When the reaction Al(CH3CH(CH2)CH3)3* → Al(CH3CH(CH2)CH3)2* + CH3CH(CH2)CH3* on Al/Ni-terminated NiAl(110) precovered with 1.8 dmap per nm² (1.64 nm² cell, dmap: 1-dimethylamino-2-propoxide) is calculated with harmonic transition-state theory on optB88-vdW//rev-vdW-DF2 (remark: the same calculation in rev-vdW-DF2 missed its lab check on clean surfaces' barriers; the layer rearranges into a higher form than its reference, and a lower one may exist; the search may have missed a lower arrangement of the layer; may be too fast, as any rise to the separated fragments isn't counted), the log10(k<sub>1</sub>/s⁻¹), forward step, T = 200 °C is 4.1, the log10(k<sub>1</sub>/s⁻¹), forward step, T = 300 °C is 5.2 and the log10(k<sub>1</sub>/s⁻¹), forward step, T = 400 °C is 6.0.

When an O atom (bonded to 2 In and 2 Zn; to 1 In and 3 Zn without the defect; 2.81 Å from the defect) at an O vacancy (charge 0; the missing O was bonded to 1 In and 2 Zn; nearest metals In at 1.3 Å, Zn at 1.7 Å, Zn at 2.7 Å, Zn at 2.8 Å and Zn at 3.2 Å) in amorphous In-Ga-Zn oxide (In:Ga:Zn = 5:1:6) is calculated with LAK on r2SCAN geometries (remark: such values missed their lab check; a learned potential made the glass; includes a lasting rearrangement of the glass), the ¹⁷O quadrupole coupling C_Q (eQV_zz/h) is -1.45 MHz.

When the band of the O-H stretch of hydrogen-bonded OH bonded to Si (the higher in wavenumber of 2 such; one mode per cell) at the reacting site before the step O-H* + O-Hf(OH)3* → (O)2Hf(OH)2* + H2O (earlier: HfCl4 binds at O-H and loses Cl as HCl, then H2O replaces the grafted group's Cl with OH, releasing HCl (three times)) on amorphous SiO<sub>2</sub> with 4.1 OH/nm² (1.5 nm² cell) is calculated with PBEsol (remark: such values missed their lab check in r2SCAN+rVV10; one small patch, and a learned potential made the glass), the harmonic vibrational frequency is 3341 cm^-1.

When Cl<sub>i</sub> migration in cubic cobalt monosilicide (CoSi) (P2<sub>1</sub>3) is calculated with RPBE + harmonic transition-state theory on rescaled r2SCAN geometries and vibrations (remark: not checked against measurements; the small cell strains the interstitial, raising its energy; the small cell strains the saddle, raising its energy; one saddle of the network is mostly a move of host atoms, with an assumed prefactor; an unconverged hop may be higher; a lower path may have been missed; most of the impurity would be trapped at vacancies, so a measured diffusivity would be lower), the log₁₀ D (D in m²/s) at 100 °C is -15.0, the log₁₀ D (D in m²/s) at 400 °C is -11.7, the log₁₀ D (D in m²/s) at 800 °C is -10.1, the activation energy for diffusion from the Arrhenius slope at 400 °C is 0.55 eV and the common logarithm of the diffusion frequency factor D₀ in m²/s at 400 °C is -7.5.

When a single Cr adatom on monolayer MoTe2 is calculated with r2SCAN+rVV10, the shortest distance to an Te atom at the transition state of the lowest-barrier hop is 2.81 angstrom, the adatom height at the transition state of the easiest hop, relative to the clean surface's outermost atom is 2.16 angstrom, the Bader charge at the transition state of the lowest-barrier hop is 0.38 e and the magnitude of the adatom's Hirshfeld spin moment at the transition state of the lowest-barrier hop is 5.10 μB.

When an ordered monolayer of the sulfonic acid C4H10O3S (R-SO3H → RSO3* + ½ H2, R = butyl) on pristine Ag(111) (4.63 molecules per nm², 1 per cell) is calculated with rev-vdW-DF2 (remark: this kind of calculation missed its lab check; such changes were mostly too negative), the work function shift ΔΦ on coating is -1.16 eV.

When substitutional Cl on the C site complexed with substitutional As on the Si site in 4H-silicon carbide (on the hexagonal site of C and the hexagonal site of Si, net spin 0 μB at charge +2 and 1 μB at charge +1, in a metastable form at charge +2) is calculated with HISS (remark: other motions may carry the capture; the carrier moves to other atoms on the way, and a lower barrier may exist; depends on the cell's size; such barriers missed their lab check, and real ones can be far lower), the Marcus barrier for electron capture in charge state +2 is 0.10 eV.

We ran TASK on r2SCAN geometries on GaP (F-43m) with Se on 1.56% of the P sites (3.9×10²⁰ cm⁻³) (periodic array of neutral dopants, at the undoped r2SCAN lattice, no spin-orbit coupling) (remark: not checked against measurements; the sampled k-points may miss some valleys) and found that its Fermi energy above the conduction band edge for jellium doping of the pure host to the same electron density is 0.147 eV.

We ran r2SCAN ΔSCF on an O atom (of a hydroxyl; neighbours Ga at 1.93 Å (which has 4 O), Zn at 2.09 Å (4 O); H at 0.971 Å; 0.97 Å from the defect) at interstitial H (charge +1; as a hydroxyl; nearest metals Ga at 2.5 Å, Zn at 2.6 Å, In at 3.0 Å, Zn at 3.0 Å and Zn at 3.1 Å) in amorphous In-Ga-Zn oxide (In:Ga:Zn = 1:3:6) (remark: a learned potential made the glass; without the cell's charged background, about 0.2 eV higher per unit of positive charge) and found that its ΔE<sub>B</sub>(O 1s) with respect to the pristine-film O average is 2.09 eV.

When a palladium adatom on zirconium (0001) is calculated with PBEsol (remark: the same calculation in r2SCAN+rVV10 missed its lab check on metal adatoms), the ΔE<sub>ads</sub> from the free atom (negative = exothermic) is -5.388 eV.

When an In atom (bonded to 6 O; 3.90 Å from the defect) at interstitial H (charge +1; as a hydroxyl; nearest metals In at 2.7 Å, Zn at 2.9 Å, In at 3.0 Å, Zn at 3.0 Å and In at 3.0 Å) in a-In–Ga–Zn–O with cation ratio In:Ga:Zn = 2:2:1 is calculated with r2SCAN (remark: not checked against measurements; a learned potential made the glass; includes a lasting rearrangement of the glass; without the cell's charged background, about 0.2 eV higher per unit of positive charge; with the core hole its sign may differ), the initial-state contribution to the In 1s binding energy shift from the average over In atoms in the defect-free film is -0.32 eV and the In 1s BE shift (initial state only, same atom, defective minus pristine) is 0.06 eV.

When a Ga atom (bonded to 4 O; 4.00 Å from the defect) at interstitial H (charge +1; as a hydroxyl; nearest metals Ga at 2.4 Å, Ga at 2.5 Å, Ga at 3.0 Å, Ga at 3.1 Å and Ga at 3.2 Å) in amorphous form of Ga<sub>2</sub>O<sub>3</sub> is calculated with r2SCAN (remark: such values missed their lab check; a learned potential made the glass), the C_Q(⁷¹Ga) is 17.6 MHz and the η<sub>Q</sub> is 0.41.

When substitutional vanadium on the Al site in tetragonal GaAlSb<sub>2</sub> (P-4m2) (an ordered alloy) is calculated with r2SCAN+rVV10, the nearest-neighbour distance d<sub>NN</sub> of V (neighbour: Sb), charge 0 is 2.67 angstrom, the displacement of V from the lattice site in charge state 0 is 0.04 angstrom, the nearest-neighbour distance d<sub>NN</sub> of V (neighbour: Sb), charge -1 is 2.67 angstrom and the displacement of V from the lattice site in charge state -1 is 0.15 angstrom.

We ran LC-ωPBE-D3(BJ)/SMD//B3LYP-D4 on the aqueous cleavage of the Si-O bond of Si(OH)F2-OSiH3 (a cluster model of SiO2) by acid hydrolysis with H3O⁺ (1 further explicit water, etchant at 1 mol/L, an alternative to the lowest path found, associative path) (remark: this method missed its lab check; with so few waters the barrier may be far off) and found that its effective activation Gibbs energy at 25 °C (maximum rise above the lowest preceding minimum, reactants included) is 105.1 kJ/mol.

We ran RPBE on substitutional Re on the Mo site complexed with substitutional C on the S site in molybdenite (molybdenum disulfide) (P6<sub>3</sub>/mmc) (2H polytype, at the measured lattice, charge +1, Cs symmetry, local vibrational mode: the 2nd highest of 3, mainly a stretch of Re-C) and found that its harmonic frequency is 615 cm^-1.

When Rh interstitial in a-Hf<sub>2</sub>Si<sub>2</sub>O<sub>5</sub>N<sub>2</sub> (Fermi level at mid-gap) is calculated with HSE06 on r2SCAN geometries (remark: not checked against measurements; a learned potential made the glass), the minimum-energy charge state q is 1 e.